First-principles data

When C2/m Al8Mo3(001), Al termination, smooth bare surface (cut with its top layer 1.16 Å above the next (Mo) layer, primitive surface cell, cell with β = 101°) is calculated with DFT-r2SCAN, the change in the topmost interlayer distance, relative to its unrelaxed value is -11.2 %. We ran DFT-HSE06 on the point defect Ir(i) in β-silicon nitride (N↑ − N↓ equivalent to 1 μB at q = +2 and 2 μB at q = +1) (remark: a lower electronic state was found; such values missed their lab check) and found that its Franck–Condon relaxation energy in charge state +2 after a vertical transition from charge state +1 is 1.12 eV, its Huang-Rhys parameter for charge state +2, from the relaxed geometry of charge state +1 is 19, its effective phonon energy at charge +2, +2/+1 configuration coordinate is 52 meV, its Franck–Condon relaxation energy in charge state +1 after a vertical transition from charge state +2 is 1.12 eV, its Huang-Rhys parameter for charge state +1, from the relaxed geometry of charge state +2 is 23 and its effective phonon energy at charge +1, +2/+1 configuration coordinate is 43 meV. We ran PBE0-D3(BJ) on r²SCAN+rVV10 geometries on the reaction Si-O + HCl → Si-Cl + H-O of one molecule with one Si-O bond in CH2-bridged OSG (SiCOH) with CH2 at 25% of the bridging sites (modeled as Si32C16O48H32) (at a typical Si–O–Si linkage of 144°, breaking bond 1.62 Å, target Si bonded to 4 O, leaving O to 2 Si) (remark: the glass is a bond-switching model) and found that its calculated Eg(Γ) before the molecule arrives is 7.01 eV and its calculated band gap Eg of the simulation cell (Γ point, pre-reactive complex) is 7.04 eV. When gaseous InF3(OMe2) is calculated with PBE0-D3(BJ), the distance from the central In to the ligand F atom is 1.941 Å, the distance from the central In to the ligand O atom is 2.218 Å, the central In atomic charge from intrinsic atomic orbitals is 1.64 e and the atoms-in-molecules (AIM) charge of the central In atom is 2.09 e. When Ti5CuSb3 [P63/mcm] (r2SCAN structure) is calculated with DFT-r2SCAN, the ballistic conductance per unit area across the (0001) plane is 0.443 ×10¹⁵ S/m², the ballistic conductance per unit area across the (10-10) plane is 0.249 ×10¹⁵ S/m², the ballistic conductance per unit area across the (11-20) plane is 0.253 ×10¹⁵ S/m² and the ballistic conductance per unit area across the (10-11) plane is 0.393 ×10¹⁵ S/m². When a free-standing (001) film of 6 cation layers cut from tetragonal (P42/nmc) HfO2 (indexed on a 3.6 × 3.6 × 5.2 Å cell, with 1 × (O replaced by NH) on each face per 25 Å² cell) is calculated with r²SCAN+rVV10 (remark: not checked against measurements; it may have no barrier to the lower form; sensitive to the arrangement of H; only metastable; the k-mesh can miss a band edge), the bulk-referenced electron affinity (average of the two surfaces) is 2.12 eV. When single Cu atom on suspended graphene with one C vacancy and N substituted at all 3 rim sites is calculated with RPBE on r²SCAN+rVV10 geometries (remark: not checked against measurements; leaving the opening costs more), the energy barrier for passing through the monolayer from the landing site is 1.44 eV. We ran r²SCAN+rVV10 on an inhibitor layer of hexafluoroacetylacetone (enol) (bound by Hhfac → C5HO2F6* + ½ H2) on bare TiN(100) surface (1.78 nm² of surface per supercell) (remark: this method missed its lab check on layers' densities and losses; the full layer is bonded otherwise than a lone molecule) and found that its θ_sat, until sites run out or further molecules gain over 2.0 eV less than the first is 2.8 molecules per nm².